Computed values

monoclinic HgZn2Se3 in No. 9, Bi substituting for Hg, 1 in 6 by OFR2 (remark: doubtful: it includes the strain energy of another functional's geometry) → ΔE_sub 1.30 eV
orthorhombic ordered In0.25Ga0.75P0.5As0.5 in No. 38, Sn substituting for As, 1 in 8 by PET-OMat-S (machine-learned potential) → ΔE_sub 1.49 eV
wurtzite-derived magnesium germanium nitride, Pd substituting for Ge, 1 in 8 by HSE06 hybrid DFT (remark: doubtful: it includes the strain energy of another functional's geometry) → ΔE_sub 6.07 eV
Heusler FeCo2Ge in No. 225, Cr substituting for Fe, 1 in 8 by DFT-LDA (remark: doubtful: it includes the strain energy of another functional's geometry) → ΔE_sub 0.07 eV
orthorhombic Pb3O4 (red lead) in No. 55, Ir substituting for Pb (site 1 of 2), 1 in 12 by GGA-PBEsol → ΔE_sub 0.34 eV
hexagonal La10Ge3As3 in No. 189, Pb substituting for Ge, 1 in 6 by rev-vdW-DF2 (remark: doubtful: it includes the strain energy of another functional's geometry) → ΔE_sub 0.64 eV
tetragonal HgSe (mercury selenide) in No. 136, Cu substituting for Hg, 1 in 16 by GGA-PBEsol → ΔE_sub 0.63 eV
rhombohedral MoRuCoSi3 in No. 160, Mn substituting for Mo (4-fold site), 1 in 6 by MACE-MPA-0 (machine-learned potential) → ΔE_sub -0.51 eV
Ge4Si3 in Imm2, P substituting for Si (site 6 of 6), 1 in 12 by GGA-PBEsol → ΔE_sub 0.44 eV
Ta3Pt in Pm-3n, Pd substituting for Pt, 1 in 8 by r2SCAN meta-GGA → ΔE_sub 1.16 eV
trigonal In3PSb2 in No. 156, Se substituting for P (site 2 of 2), 1 in 6 by GGA-PBEsol → ΔE_sub -0.36 eV
monoclinic Hg3Zn4Te7 in No. 8, Al substituting for Zn (site 1 of 4), 1 in 12 by DFT-LDA (remark: doubtful: it includes the strain energy of another functional's geometry) → ΔE_sub 0.67 eV
orthorhombic MgF2 (magnesium fluoride) in No. 60, Ag substituting for Mg, 1 in 8 by GGA-PBEsol → ΔE_sub 8.08 eV
Cu2CoGeS4 in I-42m, Al substituting for Ge, 1 in 4 by r²SCAN+rVV10 (remark: not the ground state; doubtful: it includes the strain energy of another functional's geometry) → ΔE_sub -1.93 eV
Sr2SnO4 in Cmce, Ta substituting for Sn, 1 in 4 by AM05 (remark: doubtful: it includes the strain energy of another functional's geometry) → ΔE_sub -2.64 eV
monoclinic LaPt2PdSi2 in No. 12, Au substituting for Pt, 1 in 8 by PET-MAD-S 1.6 (machine-learned potential) → ΔE_sub 1.16 eV
tetragonal MgLa3In12 in No. 123, Hf substituting for La (site 1 of 2), 1 in 6 by r2SCAN meta-GGA (remark: doubtful) → ΔE_sub 2.12 eV
CuAu-type copper indium sulfide, Bi substituting for S, 1 in 16 by HSE06 hybrid DFT (remark: doubtful: it includes the strain energy of another functional's geometry) → ΔE_sub 2.44 eV
cubic ZrCrNi4 in No. 216, Nb substituting for Zr, 1 in 4 by PET-OMat-S (machine-learned potential) (remark: not the ground state) → ΔE_sub 0.84 eV
Ti2GaC MAX phase in P63/mmc, W substituting for Ti, 1 in 16 by MACE-MPA-0 (machine-learned potential) → ΔE_sub 1.04 eV
hR24-tungsten triboride, C substituting for B, 1 in 24 by optB88-vdW (remark: doubtful: it includes the strain energy of another functional's geometry) → ΔE_sub 1.36 eV
tetragonal VNi in No. 129, Ag substituting for Ni, 1 in 16 by r²SCAN+rVV10 → ΔE_sub 1.65 eV
trigonal Sr3TaAl2O9 in No. 164, Zn substituting for Al, 1 in 6 by MACE-MPA-0 (machine-learned potential) → ΔE_sub 6.06 eV
tetragonal NiAl2 in No. 139, Si substituting for Al (10-fold site), 1 in 20 by GGA-PBEsol → ΔE_sub -0.18 eV
cubic TiCu3S4 in No. 215, Cl substituting for S, 1 in 16 by GGA-PBEsol → ΔE_sub -0.76 eV
rhombohedral Nb2Zn3Ga in No. 166, Zr substituting for Nb, 1 in 8 by rVV10 → ΔE_sub -0.42 eV
hexagonal LaPtCu4 in No. 187, Co substituting for Pt, 1 in 6 by SevenNet-l3i5 (machine-learned potential) → ΔE_sub 1.41 eV
triclinic Sr5RhAg2 in No. 2, Ru substituting for Rh, 1 in 4 by PET-OMAD-S (machine-learned potential) → ΔE_sub 1.83 eV
orthorhombic InS (indium monosulfide) in No. 58, Hg substituting for In, 1 in 16 by r2SCAN meta-GGA → ΔE_sub 2.00 eV
SnS2 (tin disulfide), O substituting for S in a sheet, 1 in 24 by DFT-LDA (remark: doubtful: it includes the strain energy of another functional's geometry) → ΔE_sub -1.53 eV
Mg2NiGa8 in Cmmm, Cd substituting for Ga (site 2 of 3), 1 in 24 by GGA-PBEsol → ΔE_sub 0.15 eV
rock-salt ZrC in Fm-3m, Rh substituting for Zr, 1 in 16 by optB88-vdW (remark: doubtful: it includes the strain energy of another functional's geometry) → ΔE_sub 4.43 eV